Ag2TaNbO6 (R3), (0001)-plane biaxial strain: +3%; PET-MAD-S 1.6 (machine-learned potential); average volume per atom 12 Å³/atom
Al5P3Sb2 (R3m); r2SCAN+D3(BJ) (remark: doubtful: it includes the strain energy of another functional's geometry); formation enthalpy -0.4 eV atom⁻¹
SnPtS2Se2, sheet, +1% uniaxial strain in its plane, at right angles to a shortest lattice vector; PBE0@PBE; calculated smallest direct gap 2.661 eV
PbSi5N8 (F-43m); revPBE; calculated smallest direct gap 2.643 eV